Calculated properties

According to transition-state theory on ωB97M-V//r2SCAN+rVV10, the reaction GeH4(g) + H* → GeH3* + H2(g) (exchange with a surface group; the molecule's Ge atom gives one of its own H atoms to the leaving group, and takes the surface's) at a surface Si atom that is rebonded to a step on H-covered Si(001)-2×1 with rebonded SB steps (4.73 nm² cell) (remark: not checked against measurements) has a base-10 logarithm of the per-site rate (s⁻¹, per free site) of barrier crossing from the gas at 1 Torr and 400 °C of -9.4, a base-10 logarithm of the per-site rate (s⁻¹, per free site) of barrier crossing from the gas at 1 Torr and 600 °C of -6.0, a base-10 logarithm of the per-site rate (s⁻¹, per free site) of barrier crossing from the gas at 1 Torr and 800 °C of -3.8, a base-10 logarithm of the per-site rate (s⁻¹, per free site) of barrier crossing from the gas at 1 Torr and 1000 °C of -2.3, a log10 of the rate constant in s⁻¹ from the adsorbed state at 400 °C of -2.4 and a log10 of the rate constant in s⁻¹ from the adsorbed state at 600 °C of 1.2.
At the transition-state theory on RPBE//r2SCAN+rVV10 level, the etch step (*O)Si(OH)3 + H2O(g) → *OH + Si(OH)4(g) (H2O breaking the last Si-O back bond, with a neighbouring group of the surface as the proton's relay; once the site has reacted with 2 H2O) on a-SiO₂ (4.1 OH/nm²) (reacting Si initially has O nearest neighbors at 1.61, 1.61, 1.63 and 1.65 Å and loses its bond to the one at 1.63 Å, 1.45 nm² cell) (remark: r2SCAN+rVV10 missed its lab check on barriers; one patch of a glass that a learned potential made; one site of one small amorphous model; the products lie above the transition state; the surface is metastable, as it has a lower form) shows a log10 reaction rate (s⁻¹ per free site, from gas, 1 Torr, 25 °C) of -25.0, a log10 reaction rate (s⁻¹ per free site, from gas, 1 Torr, 250 °C) of -14.1 and a log10 reaction rate (s⁻¹ per free site, from gas, 1 Torr, 600 °C) of -8.3.